With r²SCAN+rVV10, we obtain for CsCaCl3 (Cmcm) a density of 3.06 g/cm³, an energy above competing phases of 29 meV/atom and a cohesive energy of 4.05 eV/atom. Experimentally, CsCaCl3 (Pm-3m) has a density of 2.9 g/cm³.
With r²SCAN, we obtain for Na₃LuO₃ (P6₃/mmc, No. 194) a density of 4.73 g/cm³, an energy above competing phases of 159 meV/atom and a cohesive energy of 4.47 eV/atom.